First-principles data

- tetragonal ordered Mg0.5Cd0.25Zn0.25O (space group P4mm, tetragonal): PBE+D2 direction-averaged hole mass mh (harmonic mean) 0.698 mₑ
- orthorhombic ordered BaZr0.5Ti0.5S3 (space group Pmm2, orthorhombic): SevenNet-l3i5 (machine-learned potential) formation enthalpy -1.70 eV atom⁻¹